First-principles data

compound; space group; functional; remark; result
orthorhombic Al5Mg7Sr; Imm2; r2SCAN meta-GGA; -; "free-carrier plasma energy without interband screening 5.06 eV; smallest principal value of unscreened ħω_p 4.26 eV; energy of the lowest plasmon mode 12.26 eV; plasmonic figure of merit −ε′/ε″ at 633 nm 1.1; opaque-surface solar absorptance α_sol 20 %; luminous transmittance T_lum for a 10 nm thin film 17 %"
monoclinic Li2O4PbZn; P2/m; r2SCAN meta-GGA; -; "hole effective mass along [010] 1.1 m0; hole effective mass at 8° from [101] 1.7 m0; hole effective mass at 9° from [10−1] 7.6 m0"
Tl3Tm2BiSe6; C2/m; r2SCAN+rVV10 shifted to the HSE06 gap; 4f levels left out; "theoretical absorption onset relative to the band gap 1.03 eV; threshold energy for direct absorption of 10 per micrometer 2.53 eV; direct optical absorption coefficient α at λ = 589 nm 0.95 per μm; ideal solar conversion efficiency of a 0.5 micron thick PV cell without phonon-assisted absorption 9.0 %"
rhombohedral Ga4PtRh2Ru; R-3m; r2SCAN meta-GGA; -; "CIE L* 77; CIELAB a* 2; b* value 5; C* (CIELAB color) 6"